crystal	space group	theory	result
NiP2O7	P-1	r2SCAN+U	mean Bader atomic volume of nickel 8.3 Å³; mean Bader atomic volume of phosphorus 2.8 Å³; mean Bader atomic volume of oxygen 15.5 Å³
Co(BC4N4)2·2H2O	C2	r2SCAN+rVV10	mean Bader atomic volume of cobalt 8.8 Å³; mean Bader atomic volume of boron 2.0 Å³; mean Bader atomic volume of carbon 12.0 Å³; mean Bader atomic volume of oxygen 19.3 Å³; mean Bader atomic volume of nitrogen 21.0 Å³; mean Bader atomic volume of hydrogen 1.7 Å³
orthorhombic lithium gallium disulfide	-	r²SCAN	mean Bader atomic volume of lithium 3.6 Å³; mean Bader atomic volume of gallium 12.5 Å³; mean Bader atomic volume of sulfur 32.1 Å³
Sr4Pd4Sn3	C2/c	r²SCAN	mean Bader atomic volume of strontium 20.2 Å³; mean Bader atomic volume of palladium 27.8 Å³; mean Bader atomic volume of tin 30.6 Å³
FeP2O7	P21/m	r2SCAN+U	mean Bader atomic volume of iron 7.3 Å³; mean Bader atomic volume of phosphorus 2.8 Å³; mean Bader atomic volume of oxygen 16.5 Å³
Y2Ta2C3	C2/m	r²SCAN	mean Bader atomic volume of yttrium 14.7 Å³; mean Bader atomic volume of tantalum 17.0 Å³; mean Bader atomic volume of carbon 15.4 Å³
BaAg3Sn2	C2/m	r²SCAN	mean Bader atomic volume of barium 29.6 Å³; mean Bader atomic volume of silver 22.2 Å³; mean Bader atomic volume of tin 29.7 Å³
K2U3O8(SeO3)2	P-1	r²SCAN	mean Bader atomic volume of potassium 20.2 Å³; mean Bader atomic volume of uranium 14.4 Å³; mean Bader atomic volume of selenium 17.8 Å³; mean Bader atomic volume of oxygen 16.5 Å³